{"compound": "the reaction SiHI3* → SiI3* + H* on Si-terminated HfSi(210) (axes b < c < a)", "method": "harmonic transition-state theory on r2SCAN+rVV10//rev-vdW-DF2", "remark": "the same calculation in rev-vdW-DF2 missed its lab check on barriers; an adsorbate has partly split; it probably has a faster way to split; only an estimate, as no saddle converged; further bonds break past the saddle", "log10 of the forward rate constant in s⁻¹ (200 °C)": 3.0, "log10 of the forward rate constant in s⁻¹ (300 °C)": 4.8, "log10 of the forward rate constant in s⁻¹ (400 °C)": 6.0, "log10 of the backward rate constant in s⁻¹ (300 °C, per site at unit coverages)": 1.6}
{"compound": "Ir(acac)(CO)2* → Ir(CO)2* + acac* on Ir(211) with 7.7 NH nm⁻² preadsorbed", "system": "1.82 nm² cell, acac: acetylacetonate", "method": "harmonic transition-state theory on r2SCAN+rVV10//rev-vdW-DF2", "remark": "the same calculation in rev-vdW-DF2 missed its lab check on clean surfaces' barriers; may be too fast, as any rise to the separated fragments isn't counted", "log10 of the reaction probability per collision from the gas (300 °C, if the layer doesn't block it)": 0.0}
{"compound": "BAs:Si (F-43m, N_Si = 5.7×10²⁰ cm⁻³, 1.56% of B sites)", "system": "neutral dopants in a periodic supercell, undoped r2SCAN lattice parameters, without SOC", "method": "HSE06 on r2SCAN geometries", "remark": "not checked against measurements", "number of free electrons per dopant": 1, "calculated band gap of the undoped host [eV]": 1.821}
{"compound": "hydroxylated α-Al2O3(0001) (15.3 bridging OH/nm²)", "system": "Ru atom (in a molecule with no bond to the surface; bonded to 7 C) of intact adsorbed tricarbonyl(2,3-dimethylbutadiene)ruthenium, areal coverage of 0.73 per square nanometer", "method": "HSE06 ΔSCF on r2SCAN+rVV10 geometries", "remark": "not checked against measurements; less sure for a transition metal in a compound", "core-level Ru 3d5/2 binding-energy shift (relative to Ru bonded to 7 C in gaseous Ru(dmbd)(CO)3) [eV]": -1.24}
{"compound": "amorphous ternary oxide containing indium and zinc in a mole ratio of 1 to 2", "system": "H atom (of a hydroxyl; nearest O at 0.971 and 2.00 Å; its O has Zn at 2.01 Å (which has 5 O), In at 2.16 Å (6 O)) at interstitial H (charge -1; as a hydroxyl; nearest metals Zn at 2.2 Å, In at 2.5 Å, Zn at 2.5 Å, Zn at 2.6 Å and Zn at 2.7 Å)", "method": "r²SCAN", "remark": "such values missed their lab check, which had only other elements; a learned potential made the glass; it may ionize in a larger cell; metals trap two of the electrons, and in HSE06 such forms are almost never as stable as charge +1; includes a lasting rearrangement of the glass", "quadrupole coupling C_Q of ²H [MHz]": 0.272, "field-gradient asymmetry η": 0.05}
{"compound": "hydroxylated monoclinic HfO2(-111), with 2.3 terminal OH and 2.3 bridging OH per nm²", "system": "band of the Hf-O stretch of OH bonded to two Hf (the lower in wavenumber of 2 such; one mode per cell) at the reacting site after the step O-HfCl3* + H2O → O-HfCl2(OH)* + HCl (earlier: HfCl4 binds at O-H and loses Cl as HCl), 1.3 nm² cell", "method": "rev-vdW-DF2", "remark": "not checked against measurements; the product may have lower forms; less sure, as it couples to atoms that were held", "infrared intensity (per cell, field normal to the surface) [km/mol]": 17}
{"compound": "interstitial C at the coincidence interface of B20 CoSi(001) with O-terminated α-quartz SiO2(0001)", "system": "one solute per 1.54 nm² of interface, lattice-matched at 8:7 surface cells with a 0° twist, mismatch strain of 2.9% and 1.8% taken up by SiO2", "method": "RPBE", "remark": "the same calculation in r2SCAN missed its lab check; an idealized interface, with no sites tried inside the SiO2; the partner has distorted; the host has moments that may be an artifact; the interface was relaxed in a higher electronic state; the fracture surfaces are metastable; the conductor would break within itself first; the bare oxygen-rich face may have a lower form", "Rice-Wang change in the work of separation per solute atom (negative if embrittling) (solute on the CoSi fracture surface) [eV]": -0.39}
{"compound": "nitrided SiO2/4H-SiC (polar faces)", "system": "Si atom (bonded to 3 O at 1.64 to 1.65 Å and 1 Si at 2.48 Å; 1.4 Å from the defect's centre; 5.4 Å into the amorphous SiO2 from the interface at the C face (000-1) of 4H-SiC) at an O vacancy (charge 0; 4.3 Å into the amorphous SiO2 from the interface at the C face (000-1) of 4H-SiC) in a stack", "method": "HSE06 ΔSCF", "remark": "atoms' shifts narrowly missed their lab check; one small model of the interface; the frozen core made Si's shifts 12% too large in test molecules", "core-level Si 2p binding-energy shift (relative to the same atom without the defect) [eV]": -0.64}